Computed values

| Formula | Symmetry | Case | Method | Result |
|---|---|---|---|---|
| CaGe2Ir2 | Fmmm, #69 | - | HSE | average DOS within approximately ±0.4 eV of the Fermi level 0.222 states/eV per atom; highest Γ-point phonon frequency of the simulation cell 281.9 cm-1 |
| Ga3GeMg6Si2 | C2, #5 | -2.4% (001) biaxial strain, out-of-plane dimension fixed | HSE | computed electronic band gap 0.00 eV |
| Mo3Al5 | Cmmm | - | r²SCAN | E_form -0.19 eV atom⁻¹ |
| Cl3Li7O2 | I4/mmm, #139 | - | PET-OMat-S (machine-learned potential) | lowest zone-centre optic mode frequency (negative when imaginary) 85.37 cm-1 |
| CuIr2Sc3 | P4/mmm, #123 | - | PET-OMAD-S (machine-learned potential) | elastic stiffness c44 75.53 GPa; ν_H 0.293; longitudinal wave speed c_L in a polycrystal 4.629 km s⁻¹; transverse elastic wave velocity in the polycrystal 2.504 km s⁻¹; θ_D^el 327.6 K |
| NbVW2 | P4/mmm, #123 | - | SevenNet-l3i5 (machine-learned potential) | Voigt–Reuss–Hill shear modulus 53.33 GPa; Young's modulus E in the Hill approximation 149.8 GPa; elastic stiffness c11 347.8 GPa; elastic stiffness c12 238.6 GPa; elastic stiffness c13 224.1 GPa; elastic stiffness c33 293.3 GPa |
| NPtTi2 | R-3m, #166 | at the lattice parameters of Ti2RhN | rev-vdW-DF2 | average DOS within approximately ±0.2 eV of the Fermi level 0.568 states/eV per atom; Fermi-surface average of v_F 3.444 10⁵ m/s |
| AuPd3Sn2 | P-3m1, #164 | - | r²SCAN | ρλ along the c-axis 15.67 10⁻¹⁶ Ω m² |